[r2SCAN] amorphous oxide of In and Zn in the atomic ratio 5:1, In atom (bonded to 6 O; 2.55 Å from the defect) at interstitial H (charge +1; as a hydroxyl; nearest metals In at 2.4 Å, In at 2.6 Å, Zn at 2.8 Å, In at 2.8 Å and In at 2.8 Å) (remark: such values missed their lab check, which had only other elements; a learned potential made the glass; the sign means little, as η is near 1): ¹¹⁵In nuclear quadrupole coupling constant (C_Q) = -300 MHz, η (EFG) = 0.92